DFT results

[RPBE] orthorhombic Y3Ge5(031): adsorption energy of whole H2 in RPBE = -0.08 eV